Computed values

amorphous form of InGaZnO₄, O atom (bonded to 3 In and 1 Ga; 3.01 Å from the defect) at an O vacancy (charge 0; the missing O was bonded to 2 Ga and 1 Zn; nearest metals Ga at 2.3 Å, Zn at 2.7 Å, Ga at 3.1 Å, Ga at 3.2 Å and Zn at 3.5 Å) by HSE06 on r2SCAN geometries (remark: such values missed their lab check; a learned potential made the glass; includes a lasting rearrangement of the glass) → C_Q (e²qQ/h) of ¹⁷O 2.49 MHz
a-In–Ga–Zn–O with cation ratio In:Ga:Zn = 4:1:1, O atom (bonded to 3 In and 1 Ga at 2.07 to 2.20 Å), defect-free, quenched sample 2 by LAK on r2SCAN geometries (remark: such values missed their lab check; a learned potential made the glass) → C_Q (e²qQ/h) of ¹⁷O 2.10 MHz